Computed values

A Sr–Mg defect pair (SrHf–MgHf) in HfZrO4 (space group Pc) (polar orthorhombic phase, Hf and Zr in alternate (001) planes, charge -1, spin 1/2, about C1 symmetry, nucleus: Sr with 7 O at 2.32 to 2.49 Å, part of the defect, 3.2 Å from the atom with the most spin) was studied in r2SCAN on HSE06 geometries (remark: this charge is never the stable one), where its integrated spin magnetization in the atom's Voronoi volume equals 0.010 electrons.

Within PBEsol on HSE06 geometries, a Zr–C defect pair (ZrSi–CO) in α-quartz SiO2 (charge +1, spin 1/2, about C1 symmetry, nucleus: Si with 4 O at 1.59 to 1.65 Å, 2.73 Å from the atom with the most spin) (remark: a lower, rearranged state exists) is found to have an integrated spin magnetization in the atom's Voronoi volume of 0.008 electrons.